Simulation summary

Task: estimate the PET-MAD-S 1.6+D3(BJ) (machine-learned potential) result for In1 Te1 (#160) (remark: without LO-TO splitting).
Answer: maximum zone-center phonon frequency (no LO-TO splitting) 207 cm-1

When ZrO2 (Fm-3m) is measured, the band gap is 5.8 eV (cubic fluorite, indirect).
Q: What does DFT (LDA) give for cubic ZrO2?
A: The calculated bandgap is 3.2 eV.

Q: What does optB88-vdW give for Mo1 S1 Te1 (#160)?
A: The V/N is 22 Å³ per atom.

Task: estimate the DFT (PBEsol) result for O6 Pb2 Ti1 Zr1 (#124) (remark: doubtful).
Answer: electron band mass 0.85 m_0

When NaF (Fm-3m) is measured, the band gap is 11.0 eV.
Task: estimate the AM05 result for villiaumite (NaF).
Answer: calculated direct gap E_g,dir 6.166 eV

Task: estimate the PBE+D3(BJ) result for Bi6 Se1 Te5 (#156) (-1% uniaxial strain along [1-100]).
Answer: a 4.360 Å, unit-cell edge length c 23.74 Å, D_calc 8.325 g/cm³, ⟨d_NN⟩ 3.076 Å, shortest Bi nearest-neighbour distance 3.045 Å and maximum first-shell Bi–neighbour separation r_max 3.245 Å

Task: estimate the DFT (LDA) result for Sn2GeSi (R3m) (+1.2% biaxial strain in the (0001) plane).
Answer: V/N 27 Å³ per atom

Task: estimate the PET-OMAD-S+D3(BJ) (machine-learned potential) result for ordered AlAs0.5Sb0.5 (#156).
Answer: ΔH_f -0.2 eV atom⁻¹

Q: What does DFT (PBE) give for Ga1 O6 V3 (#146)?
A: The largest local spin magnetic moment μ_spin is 1.068 μB.

Q: What does rev-vdW-DF2 give for C5 Ge1 Si4 Sn2 (#156) (-3% biaxial strain in the (0001) plane)?
A: The strain perpendicular to the (0001) plane is 0.417 %.

Task: estimate the DFT (PBE) result for Co1 Fe2 Pd1 (#123).
Answer: electronic density of states at the Fermi level N(E_F) 0.999 states/eV per atom, spin polarization near the Fermi level -69.44 % and largest local spin magnetic moment μ_spin 2.791 μB

Q: What does PET-OMAD-S (machine-learned potential) give for Hf6CN5 (C2/m)?
A: The ΔH_f is -1.8 eV atom⁻¹.

Q: What does DFT (PBEsol) give for Co1 F2 (#136) (-4.5% biaxial strain in the (001) plane) (remark: doubtful)?
A: The E_strain is 25.37 meV/atom.

Experiment gives Si3N4 (c (cubic), Fd-3m) a band gap of 4.8 eV.
Q: What does HSE06@PBE give for beta-Si3N4?
A: The calculated bandgap is 5.8 eV.

Q: What does PET-OMat-S (machine-learned potential) give for Co1 Cu1 W2 (#123) (remark: without LO-TO splitting)?
A: The maximum zone-center phonon frequency (no LO-TO splitting) is 225 cm-1.

Q: What does DFT (PBEsol) give for N2 V1 W1 (#166) (at 20 GPa) (remark: doubtful)?
A: The average DOS within approximately ±0.2 eV of the Fermi level is 0.690 states/eV per atom and the average Fermi velocity is 3.996 10⁵ m/s.

Task: estimate the PET-OMat-S (machine-learned potential) result for C1 Ge1 Si1 Sn1 (#25).
Answer: ΔH_f 0.4 eV atom⁻¹

Q: What does DFT (PBE) give for Ga2Al3Sb5 (I-4m2) (at 6 GPa)?
A: The a is 4.273 Å, the unit-cell edge length c is 29.91 Å, the D_calc is 5.043 g/cm³ and the ⟨d_NN⟩ is 2.607 Å.

Q: What does DFT (PBE) give for Al2 Au2 K1 Y1 (#8)?
A: The average of the 16 shortest interatomic distances from the Y site is 3.438 Å.

Task: estimate the DFT (PBEsol) result for YScGaN3 (Cm) (+4.5% biaxial strain in the (001) plane, other dimensions held).
Answer: ⟨d_NN⟩ 2.164 Å, shortest N nearest-neighbour distance 1.961 Å and maximum first-shell N–neighbour separation r_max 2.823 Å

Q: What does SCAN give for Ba1 O6 Sr1 Ti2 (#225) (remark: doubtful: it includes the strain energy of another functional's geometry)?
A: The ΔH_f is -3.5 eV atom⁻¹.

In experiments on unstrained C1 Si1 (α, wurtzite, P63mc), the electron mass is 0.6 m_e.
Task: estimate the GFN1-xTB (tight binding) result for C1 Si1 (#156) (+1% uniaxial strain along [0001]).
Answer: electron band mass 0.61 m_0

Task: estimate the RPBE result for rock-salt HfN (#225).
Answer: average DOS within approximately ±0.2 eV of the Fermi level 0.322 states/eV per atom and average Fermi velocity 10.38 10⁵ m/s

Task: estimate the PBE+U result for Co1 F6 Li1 Ni1 (#102).
Answer: V/N 11 Å³ per atom